DFT-r2SCAN run on monoclinic Li4PbSnO6 (C2) finished: average vibrational frequency of the lithium atoms = 283 cm-1, average vibrational frequency of the lead atoms = 140 cm-1, average vibrational frequency of the tin atoms = 208 cm-1, average vibrational frequency of the oxygen atoms = 394 cm-1
DFT-r2SCAN run on rhombohedral YBiO3 (R-3) finished: average vibrational frequency of the yttrium atoms = 189 cm-1, average vibrational frequency of the bismuth atoms = 105 cm-1, average vibrational frequency of the oxygen atoms = 353 cm-1